Calculated properties

Task: estimate the r²SCAN result for monoclinic Ba₃Ca₂Au₄ [No. 12].
Answer: optical reflectivity R at 450 nm 28 %, optical reflectivity R at 550 nm 60 %, optical reflectivity R at 633 nm 67 % and optical reflectivity R at 650 nm 68 %

Q: What does r²SCAN give for hexagonal Zr₄SnC₃ [No. 194]?
A: The optical reflectivity R at 450 nm is 47 %, the optical reflectivity R at 550 nm is 50 %, the optical reflectivity R at 633 nm is 52 % and the optical reflectivity R at 650 nm is 52 %.

Task: estimate the r²SCAN result for triclinic Ni₈GaP₂ [No. 2].
Answer: optical reflectivity R at 450 nm 48 %, optical reflectivity R at 550 nm 52 %, optical reflectivity R at 633 nm 55 % and optical reflectivity R at 650 nm 56 %

Q: What does r²SCAN give for orthorhombic Ag₅Al₇ [No. 38]?
A: The optical reflectivity R at 450 nm is 74 %, the optical reflectivity R at 550 nm is 77 %, the optical reflectivity R at 633 nm is 77 % and the optical reflectivity R at 650 nm is 78 %.

Task: estimate the r²SCAN result for orthorhombic HoIrGe [No. 62].
Answer: optical reflectivity R at 450 nm 41 %, optical reflectivity R at 550 nm 42 %, optical reflectivity R at 633 nm 42 % and optical reflectivity R at 650 nm 43 %

Q: What does r²SCAN give for tetragonal SrCu₉Si₄ [No. 140]?
A: The optical reflectivity R at 450 nm is 55 %, the optical reflectivity R at 550 nm is 59 %, the optical reflectivity R at 633 nm is 57 % and the optical reflectivity R at 650 nm is 56 %.

Q: What does r²SCAN give for CoAl2 [P4/mmm]?
A: The optical reflectivity R at 450 nm is 34 %, the optical reflectivity R at 550 nm is 29 %, the optical reflectivity R at 633 nm is 30 % and the optical reflectivity R at 650 nm is 32 %.

Task: estimate the r²SCAN result for orthorhombic Zr₃Rh₂PdZn₂Al [No. 38].
Answer: optical reflectivity R at 450 nm 51 %, optical reflectivity R at 550 nm 57 %, optical reflectivity R at 633 nm 56 % and optical reflectivity R at 650 nm 56 %

Q: What does r²SCAN give for tetragonal BaMg₂ZnGe [No. 107]?
A: The optical reflectivity R at 450 nm is 49 %, the optical reflectivity R at 550 nm is 54 %, the optical reflectivity R at 633 nm is 59 % and the optical reflectivity R at 650 nm is 58 %.

Q: What does r²SCAN give for hexagonal ScNiPtGa [No. 187]?
A: The optical reflectivity R at 450 nm is 43 %, the optical reflectivity R at 550 nm is 50 %, the optical reflectivity R at 633 nm is 55 % and the optical reflectivity R at 650 nm is 56 %.

Task: estimate the r²SCAN result for HfNi4Zn [F-43m].
Answer: optical reflectivity R at 450 nm 50 %, optical reflectivity R at 550 nm 53 %, optical reflectivity R at 633 nm 61 % and optical reflectivity R at 650 nm 63 %

Q: What does r²SCAN give for orthorhombic Er₇Ni₂Te₂ [No. 44]?
A: The optical reflectivity R at 450 nm is 41 %, the optical reflectivity R at 550 nm is 41 %, the optical reflectivity R at 633 nm is 46 % and the optical reflectivity R at 650 nm is 47 %.